Calculated properties

Within PBEsol, interstitial As in 4H-SiC (space group P63mc) (4H polytype, charge +5) (remark: from a small supercell, whose images affect the defect strongly) is found to have an on-site force constant of As (softest direction) of 27.0 eV/Å², an on-site force constant of As (intermediate direction) of 27.6 eV/Å² and an on-site force constant of As (stiffest direction) of 29.1 eV/Å².